{"compound": "amorphous SiO2 with 4.1 OH per nm²", "system": "reaction [C8H17O3P]H* + Ru(EtCp)2 → [C8H17O3P]Ru(EtCp)* + EtCpH (Ru(EtCp)2 = bis(ethylcyclopentadienyl)ruthenium) at a full inhibitor layer of octylphosphonic acid (bound by OctPO3H2 + OH* → PC8H18O3* + H2O; 4.1 per nm²), less one molecule per cell,, 1.45 nm² cell", "method": "ωB97M-V//r²SCAN+rVV10", "remark": "not checked against measurements; one patch of a glass that a learned potential made; the reference layer relaxed to a lower form; the slab has a lower form", "final-state energy with products adsorbed, relative to reactants at infinite separation [eV]": 1.51}
{"compound": "monoclinic HfO2(-111) hydroxylated to 2.3 OH/nm² at terminal sites and 2.3 OH/nm² at bridging sites", "system": "reaction [C6H5N]H* + Hf(NMe2)4 → [C6H5N]Hf(NMe2)3* + HNMe2 (Hf(NMe2)4 = tetrakis(dimethylamido)hafnium) at a full inhibitor layer of aniline (bound by aniline + OH* → C6H6N* + H2O; 4.6 per nm²), less one molecule per cell,, 1.31 nm² cell, gas at 10 Pa", "method": "transition-state theory on ωB97M-V//r²SCAN+rVV10", "remark": "not checked against measurements; from a constrained structure, not a true saddle; with estimated vibrations", "log10 of the surface reaction rate constant relative to the adsorbed state, k in s⁻¹, T = 250 °C": -31.6}
{"compound": "clean TiN(100)", "system": "Mo(CO)6 adsorbed on a full inhibitor layer of trichloro(propyl)silane (bound by Si(nPr)Cl3 → SiC3H7Cl2* + Cl*; 1.7 per nm²), less one molecule per cell,, 1.78 nm² cell, gas at 10 Pa", "method": "transition-state theory on optB88-vdW//r²SCAN+rVV10", "remark": "not checked against measurements; its electronic state is in doubt; with estimated vibrations", "common logarithm of the fraction of sites occupied by the intact molecule at equilibrium at 250 °C, disregarding reactions": -1.8}